WCo2Ni intermetallic (space group P4/mmm) by MACE-MPA-0 (machine-learned potential) => formation energy -0.03 eV/atom
rubidium thallium indium oxide Rb2TlInO4 (space group P2/m), under biaxial strain of +2% in the (010) plane by r2SCAN+D3(BJ)-ATM => volume 16.4 Å³/atom
wolframite InNbO4 by MGGAC => theoretical smallest direct gap 4.174 eV
scandium indium aluminum nitride Sc3In2Al2N7 (space group R-3m) by DFT-r2SCAN => formation energy -1.24 eV/atom